At the r2SCAN+rVV10 level, Ag3TeSe2 in P21/m, No. 11 shows a daylight transmittance of a 10 nm film of 58 %.